Computed values

Compound & Symmetry & Functional & Remark & Computed band gap narrowing due to unoccupied surface states [eV] & Computed in-gap extent of occupied surface states above the bulk VBM [eV] & Computed part of the energy gap E$_g$ taken up by surface states [eV] \\
\hline
Ag$_2$Ga$_2$Te$_3$Se & C2 & a search for surface states (r²SCAN+rVV10) & may differ on a face or cut of like energy & 0.00 & 0.00 & 0.00 \\
AgCu$_3$Al$_4$Te$_8$ & P1 & a search for surface states (r²SCAN+rVV10) & may differ on a face or cut of like energy & 0.14 & 0.00 & 0.14 \\
DyCuOSe & P4/nmm & a search for surface states (r²SCAN) & may differ on a face or cut of like energy; 4f levels left out & 0.00 & 0.43 & 0.43 \\
CuGaTeS & Cc & a search for surface states (r²SCAN) & may differ on a face or cut of like energy & 0.00 & 0.00 & 0.00 \\
Hg$_2$SiO$_4$ & Pnma & a search for surface states (r²SCAN) & - & 0.00 & 0.01 & 0.01 \\
BaGe$_2$O$_5$ & Cmce & a search for surface states (r²SCAN) & - & 0.00 & 0.01 & 0.01 \\
AgCuHgSiSe$_4$ & I$\bar{4}$ & a search for surface states (r²SCAN) & a narrow gap among heavy atoms, without spin-orbit coupling & 0.00 & 0.00 & 0.00 \\
ZnGeSbAs & Cc & a search for surface states (r²SCAN+rVV10) & may differ on a face or cut of like energy; a narrow gap among heavy atoms, without spin-orbit coupling & 0.19 & 0.00 & 0.19 \\
TmAgS$_2$ & I4$_1$md & a search for surface states (r²SCAN) & a learned potential puts a cut that couldn't be used 0.08 J/m² lower; 4f levels left out & 0.05 & 0.00 & 0.05 \\
Mg$_2$SiO$_4$ & Pbam & a search for surface states (r²SCAN) & may differ on a face or cut of like energy & 1.12 & 0.24 & 1.36 \\
Mg$_2$GeSiN$_4$ & Pmn2$_1$ & a search for surface states (r²SCAN) & - & 0.54 & 0.09 & 0.63 \\
Ba$_2$MgAsP & Cmc2$_1$ & a search for surface states (r²SCAN) & - & 0.00 & 0.00 & 0.00 \\
PbS$_2$ & I4/mcm & a search for surface states (r²SCAN+rVV10) & a narrow gap among heavy atoms, without spin-orbit coupling & 0.00 & 0.00 & 0.00 \\
MgZnSi$_2$P$_4$ & I$\bar{4}$ & a search for surface states (r²SCAN+rVV10) & may differ on a face or cut of like energy & 0.35 & 0.00 & 0.35 \\
orthorhombic perovskite LaInO$_3$ & - & a search for surface states (r²SCAN) & may differ on a face or cut of like energy & 0.56 & 0.18 & 0.73 \\
CdGeN$_2$ & Pna2$_1$ & a search for surface states (r²SCAN) & may differ on a face or cut of like energy & 0.00 & 0.59 & 0.59 \\
GaAlAsP & R3m & a search for surface states (r²SCAN) & may differ on a face or cut of like energy & 0.32 & 0.00 & 0.32 \\
AcGaO$_3$ & Pm$\bar{3}$m & a search for surface states (r²SCAN) & may differ on a face or cut of like energy & 0.74 & 0.37 & 1.11 \\
stannite-type CuZn$_2$InSe$_4$ & - & a search for surface states (r²SCAN+rVV10) & may differ on a face or cut of like energy & 0.00 & 0.09 & 0.09 \\
Zn2AlO2N & Cmc21 & a search for surface states (r²SCAN) & - & 0.00 & 0.11 & 0.11 \\
CaHfN$_2$ & R$\bar{3}$m & a search for surface states (r²SCAN) & - & 0.00 & 0.06 & 0.06 \\
CuCdAlTe$_3$ & Cm & a search for surface states (r²SCAN) & - & 0.00 & 0.00 & 0.00 \\
TlTaSe3 & Pnma & a search for surface states (r²SCAN+rVV10) & may differ on a face or cut of like energy; a narrow gap among heavy atoms, without spin-orbit coupling & 0.00 & 0.00 & 0.00 \\
α-AgSbS$_2$ & C2/c & a search for surface states (r²SCAN+rVV10) & may differ on a face or cut of like energy & 0.00 & 0.00 & 0.00 \\
o-Zr$_3$N$_4$ & - & a search for surface states (r²SCAN) & may differ on a face or cut of like energy & 0.00 & 0.00 & 0.00 \\
Nd2S3 & Pnma & a search for surface states (r²SCAN+rVV10) & 4f levels left out & 0.00 & 0.00 & 0.00 \\
Ga$_2$AlN$_3$ & Imm2 & a search for surface states (r²SCAN) & may differ on a face or cut of like energy & 0.16 & 0.19 & 0.35 \\
Cd4ZnS5 & R3m & a search for surface states (r²SCAN+rVV10) & - & 0.00 & 0.00 & 0.00 \\
MgSn(BO3)2 & R-3 & a search for surface states (r²SCAN) & may differ on a face or cut of like energy & 0.56 & 1.06 & 1.62 \\
Cu$_2$InAlTe$_2$Se$_2$ & C2 & a search for surface states (r²SCAN+rVV10) & may differ on a face or cut of like energy & 0.00 & 0.00 & 0.00 \\
empressite (AgTe) & - & a search for surface states (r²SCAN+rVV10) & may differ on a face or cut of like energy; a narrow gap among heavy atoms, without spin-orbit coupling & 0.00 & 0.15 & 0.15 \\
Ag$_2$CdSnSeS$_3$ & Cm & a search for surface states (r²SCAN+rVV10) & may differ on a face or cut of like energy; a learned potential puts a cut that couldn't be used 0.15 J/m² lower & 0.00 & 0.01 & 0.01 \\